Calculated properties

| Compound | Symmetry | System | Functional | Result |
|---|---|---|---|---|
| Fe2Ni3 | I4/mmm, No. 139 | - | r2SCAN | bulk modulus B_0 201 GPa |
| (10-10)-oriented Sr3Al3TaSi2O14 surface | P321, No. 150 | - | r2SCAN | surface energy per unit area 1.10 J m⁻² |
| Ba4Au3Ga | Pmm2, No. 25 | - | r2SCAN | bulk modulus B_0 30 GPa |
| MgHgSeS | P3m1, No. 156 | temperature: 900, carriers: holes, doping: 19 | r2SCAN | hole drift mobility along the second-best axis at T = 900 K from AMSET 3 cm²/(V s); polar optical phonon (POP) fraction of intrinsic hole scattering at 900 K 96 %; polar optical phonon scattering rate of holes in the pure crystal at 900 K 541.1 per ps; AMSET-calculated mobility at 900 K for a hole concentration of 10¹⁹ cm⁻³ 2 cm²/(V s); σ (p = 10¹⁹ cm⁻³, 900 K, AMSET) 3 S/cm; doping-optimised p-type AMSET power factor along the most favourable axis at 900 K 10.9 μW/(cm K²) |
| (110)-oriented BaRh2Ga3 surface | Cmcm, No. 63 | - | r2SCAN | surface energy per unit area 0.94 J m⁻² |
| Ba3Zn2Ga4 | P-6m2 | - | r2SCAN+rVV10 | shear modulus G 19 GPa; E-modulus 50 GPa |
| BaMg4Si3 | P4/mmm, No. 123 | - | r2SCAN, with independent particles | imaginary refractive index k of the film at 365 nm 3.31; Re(ñ) of the film at 365 nm 3.01 |
| (112)-oriented NaHg2In2 surface | I4/mmm, No. 139 | - | r2SCAN | work function φ 3.72 eV |